[r²SCAN+rVV10] triclinic C15H12N4O (P-1, #2): mean C Bader volume = 9.5 Å^3, mean H Bader volume = 5.9 Å^3, mean O Bader volume = 13.5 Å^3, mean N Bader volume = 15.2 Å^3
[DFT-HSE06] Tl2TaSCl5 (I4mm): calculated lowest direct bandgap = 3.30 eV, calculated E_g (with SOC) = 2.88 eV, calculated smallest direct gap including spin–orbit coupling (SOC) = 3.26 eV